Formula; Space group; Theory; Remark; Formation energy [eV atom⁻¹]
β-Li3TaO4; C2/c; DFT-LDA; doubtful: it includes the strain energy of another functional's geometry; -2.91
monoclinic Ga4SSe3; #8; rev-vdW-DF2; -; -0.60
Mg3Au2Ge4; C2/m; r2SCAN meta-GGA; doubtful: it includes the strain energy of another functional's geometry; -0.16
KNaPtAs2; Cmcm; MACE-MPA-0 (machine-learned potential); -; -0.47
La4Zn4Al3In; Pm; MACE-MPA-0 (machine-learned potential); -; -0.44
orthorhombic CaLa2Zn; #71; vdW-DF-cx; doubtful: it includes the strain energy of another functional's geometry; -0.05
rhombohedral CuGePSe; #160; HSE06 hybrid DFT; doubtful: it includes the strain energy of another functional's geometry; -0.21
Na3SmBr6; R-3; DFT (PBEsol); -; -1.73
tetragonal Mg5Y; #123; DFT (PBEsol); -; -0.04
hexagonal Ge3Ir2Ti3; #189; HSE06 hybrid DFT; doubtful: it includes the strain energy of another functional's geometry; -0.73
trigonal AuTa3V8; #156; OFR2; doubtful: it includes the strain energy of another functional's geometry; -0.04
rhombohedral BiGe2ScTe5; #160; r²SCAN+rVV10; -; -0.46
Ca5Pt2; C2/c; HSE06 hybrid DFT; doubtful: it includes the strain energy of another functional's geometry; -0.71
cubic Al2CoRh; #225; HSE06 hybrid DFT; doubtful: it includes the strain energy of another functional's geometry; -0.88
Ti7VCN7; R3m; r2SCAN meta-GGA; -; -1.75
K3F2Br; Immm; r²SCAN+SOC; doubtful: it includes the strain energy of another functional's geometry; -2.62